- strontium tin oxide SrSnO$_3$ (Cmcm, #63), vacancy on the tin sublattice (VSn): r2SCAN with HSE06 band edges (2+/+) thermodynamic transition level above the valence band edge 1.22 eV, (2+/+) thermodynamic transition level below the conduction band edge 2.91 eV, (+/0) thermodynamic transition level above the valence band edge 1.36 eV, (+/0) thermodynamic transition level below the conduction band edge 2.77 eV, (0/−) thermodynamic transition level above the valence band edge 1.90 eV, (0/−) thermodynamic transition level below the conduction band edge 2.23 eV
- Mg1 O4 Se1 (Cmcm, #63), carbon-for-oxygen substitution (CO), 8g site at (0.25, 0.47, 0.25): DD-RSH-CAM (remark: further charges may be stable) (2+/+) thermodynamic transition level above the valence band edge 3.46 eV, (2+/+) thermodynamic transition level below the conduction band edge 4.61 eV, (+/0) thermodynamic transition level above the valence band edge 6.50 eV, (+/0) thermodynamic transition level below the conduction band edge 1.56 eV, (0/2−) thermodynamic transition level above the valence band edge 7.77 eV, (0/2−) thermodynamic transition level below the conduction band edge 0.29 eV
- 1T-ZrS$_2$, neodymium-for-zirconium substitution (NdZr): HSE (remark: 4f levels left out) (3+/−) thermodynamic transition level above the valence band edge 0.52 eV, (3+/−) thermodynamic transition level below the conduction band edge 1.16 eV
- AgCu2PS4 (Pmn21), Nd on Ag's site: DD-RSH-CAM (remark: further charges may be stable; 4f levels left out) (2+/0) thermodynamic transition level above the valence band edge 1.49 eV, (2+/0) thermodynamic transition level below the conduction band edge 1.37 eV
- S4 Si1 Tl4 (Cc, #9), bromine-for-sulfur substitution (BrS), site at 0.35 0.35 0.63, multiplicity 4, Wyckoff letter a: HSE (+/−) thermodynamic transition level above the valence band edge 1.89 eV, (+/−) thermodynamic transition level below the conduction band edge 0.55 eV
- Mg1 O5 Se2 (Pbcn, #60), lithium in an interstitial position (Li$_\text{i}$): HSE (remark: further charges may be stable) (+/0) thermodynamic transition level above the valence band edge 2.98 eV, (+/0) thermodynamic transition level below the conduction band edge 1.42 eV
- zinc arsenide ZnAs$_2$ (P4$_3$2$_1$2, #96), vacancy on the arsenic sublattice (VAs), site 8b, x/a = 0.0, y/b = 0.98, z/c = 0.87: HSE (+/0) thermodynamic transition level above the valence band edge 0.61 eV, (+/0) thermodynamic transition level below the conduction band edge 1.12 eV, (0/−) thermodynamic transition level above the valence band edge 0.99 eV, (0/−) thermodynamic transition level below the conduction band edge 0.74 eV
- Dy2 O1 S2 (Pnma, #62), hydrogen in an interstitial position (H$_\text{i}$): r2SCAN with HSE06 band edges (remark: 4f levels left out) (+/−) thermodynamic transition level above the valence band edge 2.03 eV, (+/−) thermodynamic transition level below the conduction band edge 1.10 eV
- 2H-MoS2 (P63/mmc), vacancy of Mo next to a vacancy of S: HSE (remark: a lower state of v_Mo–v_S(-1) may be missing) (0/−) thermodynamic transition level above the valence band edge 0.20 eV, (0/−) thermodynamic transition level below the conduction band edge 1.23 eV, (−/2−) thermodynamic transition level above the valence band edge 0.87 eV, (−/2−) thermodynamic transition level below the conduction band edge 0.56 eV
- Ba1 Cu2 Ge1 Se4 (P3$_1$21, #152), nitrogen-for-selenium substitution (NSe), on the 6c site with fractional coordinates (0.11, 0.77, 0.5): r2SCAN+rVV10 with HSE06 band edges (0/−) thermodynamic transition level above the valence band edge 0.52 eV, (0/−) thermodynamic transition level below the conduction band edge 1.15 eV
- MgZn4Se5 (P3m1), Zn vacancy, site 1b at 1/3 2/3 0.7: HSE (remark: further charges may be stable) (2+/0) thermodynamic transition level above the valence band edge 0.52 eV, (2+/0) thermodynamic transition level below the conduction band edge 1.99 eV, (0/−) thermodynamic transition level above the valence band edge 0.60 eV, (0/−) thermodynamic transition level below the conduction band edge 1.91 eV, (−/2−) thermodynamic transition level above the valence band edge 0.90 eV, (−/2−) thermodynamic transition level below the conduction band edge 1.61 eV
- rock-salt CaS (Fm-3m), interstitial Li: HSE (+/0) thermodynamic transition level above the valence band edge 3.37 eV, (+/0) thermodynamic transition level below the conduction band edge 0.05 eV